First-principles data

| compound | symmetry | case | functional | remark | lowest principal value of the elastic dipole (positive if it expands the crystal) (charge 0) [eV] | middle principal value of the elastic dipole (positive if it expands the crystal) (charge 0) [eV] | highest principal value of the elastic dipole (positive if it expands the crystal) (charge 0) [eV] |
|---|---|---|---|---|---|---|---|
| 4H-SiC | P63mc | pair made of the C vacancy and Ti substituting for Si (V_C–Ti_Si), in its lowest form at each charge | DD-r2SCAN | the spin is unsure; not checked against measurements | -8.2 | -2.1 | 12.8 |